DFT results

compound, symmetry, method, calculated minimum direct energy gap [eV]
Hf2TiGeO8, Cmmm, HSE06, 3.381